revPBE run on ordered Hf0.5Zr0.5As2 (space group Pmn2_1, #31) finished: electronic density of states near the Fermi level (within about 0.4 eV) = 0.167 states/eV per atom
DFT-PBE run on WMo2VS8 (space group P3m1, #156), +3% biaxial strain in the (0001) plane finished: electronic density of states near the Fermi level (within about 0.4 eV) = 0.157 states/eV per atom, spin polarisation near the Fermi level = -28.00 %, largest on-site spin moment = 0.698 μB
rev-vdW-DF2 run on TaMoPt2Se8 (space group P-6m2, #187), -0.8% uniaxial strain along [1-100] finished: electronic density of states near the Fermi level (within about 0.4 eV) = 0.543 states/eV per atom, total energy per atom referenced to zero strain = 0.451 meV/atom, uniaxial normal stress (compression negative) = -0.857 GPa
DFT-PBEsol run on Ba2CaNb3O9 (space group Cmmm, #65) finished: electronic density of states near the Fermi level (within about 0.4 eV) = 0.237 states/eV per atom
DFT-PBE run on CuGa2O4 (copper(II) gallate) (space group Fd-3m, #227), on the lattice of MnGa2O4 (remark: doubtful) finished: electronic density of states near the Fermi level (within about 0.4 eV) = 0.485 states/eV per atom
DFT-r2SCAN run on Ti6AlSiC4 (space group P-6m2), +1% biaxial strain in the (0001) plane (remark: doubtful: the average over energy may be far from the value at the Fermi level itself, and can even change the other way) finished: electronic density of states near the Fermi level (within about 0.4 eV) = 0.301 states/eV per atom
DFT-PBE run on Fe2PtPd (space group Pmm2, #25) finished: electronic density of states near the Fermi level (within about 0.4 eV) = 0.799 states/eV per atom, spin polarisation near the Fermi level = -46.07 %, largest on-site spin moment = 2.953 μB
DFT-PBE run on WMoSe2Te2 (space group P2_1/m, #11), +1.6% biaxial strain in the (001) plane, other dimensions held finished: electronic density of states near the Fermi level (within about 0.4 eV) = 0.321 states/eV per atom
DFT-PBE run on WSiC2 (space group P3m1, #156), +1.5% biaxial strain in the (0001) plane finished: electronic density of states near the Fermi level (within about 0.4 eV) = 0.338 states/eV per atom
DFT-PBE run on Mg14ZrSn (space group Amm2, #38) finished: electronic density of states near the Fermi level (within about 0.4 eV) = 0.501 states/eV per atom
DFT-PBE run on MnFe2Si (space group R-3m, #166), +1.5% biaxial strain in the (11-20) plane (remark: doubtful) finished: electronic density of states near the Fermi level (within about 0.4 eV) = 0.749 states/eV per atom, largest on-site spin moment = 2.587 μB, total energy per atom referenced to zero strain = 6.567 meV/atom, avg. in-plane stress (+ = tension) = 6.342 GPa
DFT-PBE run on ordered Ge0.5Si5.5C (space group R3m, #160), -1.2% biaxial strain in the (0001) plane finished: electronic density of states near the Fermi level (within about 0.4 eV) = 0.109 states/eV per atom
DFT-r2SCAN run on hexagonal Mg2Ni (space group P6_222, #180) finished: electronic density of states near the Fermi level (within about 0.4 eV) = 0.470 states/eV per atom
rev-vdW-DF2 run on TaNb5As2P4 (space group Imm2) finished: electronic density of states near the Fermi level (within about 0.4 eV) = 0.274 states/eV per atom
DFT-PBEsol run on Al3V3N8 (space group P-6, #174) finished: electronic density of states near the Fermi level (within about 0.4 eV) = 0.165 states/eV per atom
DFT-r2SCAN run on Si5C7 (space group Amm2, #38), at 2 GPa (remark: doubtful) finished: electronic density of states near the Fermi level (within about 0.4 eV) = 0.158 states/eV per atom
DFT-PBE run on TiMoN2 (space group P3m1, #156), +2.4% biaxial strain in the (0001) plane finished: electronic density of states near the Fermi level (within about 0.4 eV) = 0.478 states/eV per atom, total energy per atom referenced to zero strain = 17.69 meV/atom, avg. in-plane stress (+ = tension) = 11.70 GPa
DFT-PBEsol run on CdSnCuO3 (space group Pmm2, #25) finished: electronic density of states near the Fermi level (within about 0.4 eV) = 0.203 states/eV per atom
optB88-vdW run on RuFe2Pt (space group P4/mmm, #123), -0.5% biaxial strain in the (001) plane finished: electronic density of states near the Fermi level (within about 0.4 eV) = 1.100 states/eV per atom, largest on-site spin moment = 2.411 μB
DFT-PBEsol run on ordered Ta0.5Nb0.5N (space group P-6, #174), -2.4% biaxial strain in the (0001) plane, other dimensions held finished: electronic density of states near the Fermi level (within about 0.4 eV) = 0.120 states/eV per atom, avg. in-plane stress (+ = tension) = -19.80 GPa
revPBE+SOC run on klockmannite copper monoselenide (space group P6_3/mmc, #194), at 3 GPa finished: electronic density of states near the Fermi level (within about 0.4 eV) = 0.317 states/eV per atom
DFT-PBEsol run on Zr5CuPb3 (space group P6_3/mcm, #193) finished: electronic density of states near the Fermi level (within about 0.4 eV) = 0.766 states/eV per atom
vdW-DF-C09 run on FeZrN2Cl (space group F222, #22) (remark: doubtful) finished: electronic density of states near the Fermi level (within about 0.4 eV) = 0.450 states/eV per atom
DFT-PBE run on Hf2TiCN2 (space group Pm) finished: electronic density of states near the Fermi level (within about 0.4 eV) = 0.308 states/eV per atom